First-principles data

compound & symmetry & functional & band gap E_g including spin-orbit coupling (r2SCAN) [eV] \\
\hline
Li2GeSiSe4 & Pmn21 & r2SCAN+SOC & 1.58 \\